Computed values

- AgZr₆Sn (P6̄m2): DFT-r2SCAN atomic volume 21.9 A^3/atom